Calculated properties

DFT (LDA) run on Ti2NbW3Al10 (space group P4mm, #99), -1.5% biaxial strain in the (110) plane finished: lattice constant a = 3.805 Å, lattice constant c = 16.14 Å, density = 7.176 g/cm³, mean distance to the nearest neighbour = 2.662 Å, shortest distance from Ti to its first shell of neighbours = 2.661 Å, longest distance from Ti to its first shell of neighbours = 2.764 Å